| Formula | Theory | Remark | Log10 of the equilibrium constant at 25 °C |
|---|---|---|---|
| aqueous ligand exchange reaction [GeF(OH)5]²⁻ + HF → [GeF2(OH)4]²⁻ + H2O | PBE0-D3(BJ)/SMD//B3LYP-D4 with no outer waters | not checked against measurements, and ωB97M-V/SMD's mean absolute error on binding constants is 8.1 log units | 10.8 |